Computed values

## Zr2Ti3VO2 (Imm2)
PBEsol results
mean V–neighbor distance (2 nearest neighbors): 2.048 Å